Simulation summary

At the LAK with a full core hole on r²SCAN geometries level, an O atom (neighbours Ga at 1.91 Å (which has 5 O), In at 2.04 Å (5 O), In at 2.07 Å (5 O); 3.92 Å from the defect) at an O vacancy (charge +2; the missing O was bonded to 3 In and 1 Ga; nearest metals Ga at 1.8 Å, In at 2.1 Å, In at 2.1 Å, In at 2.6 Å and Ga at 3.8 Å) in amorphous In-Ga oxide (In:Ga = 2:1) (1 eV broadening, energy scale calibrated to ZnO's measured peak) (remark: such values missed their lab check; a learned potential made the glass; includes a lasting rearrangement of the glass) shows a photon energy at which the O K-edge absorption cross section first reaches 0.25 Mb of 531.63 eV, a center of gravity of the O K-edge absorption from 528 to 548 eV of 538.51 eV, an O K-edge XAS peak position (1st of 4 peaks) of 534.0 eV, an absorption peak position E_peak at the O K edge (peak 2 of 4) of 537.0 eV, a position of the 3rd of 4 oxygen K-edge X-ray absorption peaks of 539.9 eV and an energy position of peak 4 of 4 in the O K-edge X-ray absorption near-edge structure of 544.2 eV.